Computed values

DFT (r2SCAN) gives YbAl2 (Fd-3m) a plasma frequency of 4.45 eV, a Fermi velocity v_F (rms) of 4.41 ×10⁵ m/s and a ρλ of 11.4 ×10⁻¹⁶ Ω m².